Simulation summary

BN (F-43m), at 3 GPa by DFT-r2SCAN -> static εr 6.9; vs experiment: BN (cubic, F-43m) at ambient pressure: static permittivity 7.1 (300 K, IR reflectivity)
BAl₂PAs₂ (Imm2) by DFT-PBE (remark: doubtful) -> static εr 11.9
B₂AlN₃ (R3) by DFT-PBE -> static εr 9.3
In₂GaAlAs₄ (Cm), lattice parameters set to In₂GaAlP₄ values by DFT-PBEsol (remark: doubtful) -> static εr 13.6
beta-gallium(III) nitride, under biaxial strain of +3% in the (001) plane, other dimensions fixed by DFT-r2SCAN -> static εr 11.0; vs experiment: unstrained GaN (zincblende, F-43m): static permittivity 9.4 (300 K)
GaAlP₂ (P3m1) by revPBE -> static εr 11.5
CaV₂O₆ (calcium metavanadate) (C2/m), at a pressure of 3 GPa by DFT-PBE -> static εr 12.9; vs experiment: CaV2O6 (C2/m) at ambient pressure: static permittivity 10.2 (ceramic, microwave frequency)
B2 caesium chloride by DFT-PBEsol -> static εr 8.3; vs experiment: static permittivity 6.95
MgV2O6 (C2/m), at 2.5 GPa by DFT-PBE -> static εr 11.2
La₂ScAlO₆ (R3̄), (0001)-plane biaxial strain: -1.6% by DFT-PBEsol -> static εr 36.1
BHfN₂Cl (I4̄m2) by DFT-PBEsol -> static εr 16.6
Mg₂SSe (P3m1), at a pressure of 1 GPa by DFT-PBE -> static εr 7.0
TiGeO₄ (Cmmm) by DFT-PBE (remark: doubtful) -> static εr 149.2
ScZnInO4 (R3m) by DFT-PBEsol -> static εr 13.6
ZnSiN₂ (zinc silicon nitride) (R3m), (0001)-plane biaxial strain: -2% by DFT-PBE (remark: doubtful) -> static εr 10.6
MgZn₂S₂Se (P3m1), (0001)-plane biaxial strain: -1.5% by DFT-PBE -> static εr 8.7
AlTaO₄ (aluminium tantalate) (Cmmm) by DFT-PBEsol -> static εr 39.8
GeSiO4 (Cmmm) by DFT-PBE -> static εr 13.4
MgZnO₂ (P4/mmm), +1.5% strain applied along the [110] axis by DFT-PBEsol -> static εr 17.1
GaAl₂As₃ (Imm2) by DFT-PBEsol -> static εr 12.7
KHF₂ (potassium hydrogen fluoride) (I4/mcm), ε = +1.5% along [100], all other strain components zero by DFT (LDA) -> static εr 5.3
Cd2SeS (Pmn21), +1.5% biaxial strain in the (001) plane, other dimensions held by DFT-PBE (remark: doubtful) -> static εr 12.3
AlCl₃ (aluminum trichloride) (C2/m) by r²SCAN+D3(BJ)-ATM -> static εr 5.4
AgInCl₄ (C2/m), under biaxial strain of +1.5% in the (100) plane, other dimensions fixed by PBE+D3(BJ) -> static εr 7.5